First-principles data

- lanthanum cobalt nitride LaCoN<sub>3</sub> in P4bm, #100: r2SCAN mass per unit volume 6.74 g/cc, formation energy with respect to competing phases 497 meV/atom, cohesive energy of the solid 4.75 eV atom⁻¹, DOS(E<sub>F</sub>) 0.35 per eV per atom